Calculated properties

Calculations on neutral interstitial nitrogen (N(i)) in InScYN3 in P2/m (24-atom cell) with HSE06 yield a computed largest energy gap near the Fermi level of 0.998 eV and a computed ε(lowest unoccupied) − ε(highest occupied) of 0.000 eV. With HSE06, we obtain for ScInGa2N4 in R-3m a computed largest energy gap near the Fermi level of 2.559 eV and a computed ε(lowest unoccupied) − ε(highest occupied) of 2.559 eV.